DFT results

HfF4(100) facet, reaction Hf* + NH3(g) → Hf(NH3)* at a top Hf atom (originally bonded to 6 F), 1.52 nm² cell by r2SCAN+rVV10 (remark: not checked against measurements) -> reaction energy of the ligand's uptake -1.73 eV